DFT results

r²SCAN+rVV10 run on clean surface of amorphous Al2O3, ligand transfer O* + COF2 → O-COF* + F*, which hands F to a top Al atom (originally bonded to 3 O), 1.11 nm² slab cell (remark: one patch of a glass that a learned potential made; the saddle covers only a later part of the step) finished: q_Bader(Al, reacting atom) at the TS = 2.57 e, q_Bader(O, reacting atom) at the TS = -1.45 e, q_Bader(C, reacting atom) at the TS = 2.35 e, q_Bader(F, reacting atom) at the TS = -0.68 e